{"formula": "CoPdAu2In", "sg": "P3m1, #156", "case": "ε_[0001] = -1%, uniaxial", "xc": "r²SCAN", "unit-cell edge length a [Å]": 4.324, "cell parameter along the c axis [Å]": 5.617, "crystal density [g/cm³]": 12.31, "average nearest-neighbor distance [Å]": 2.673, "smallest first-neighbour distance of gold [Å]": 2.591, "d_max from Au to its first coordination shell [Å]": 2.924}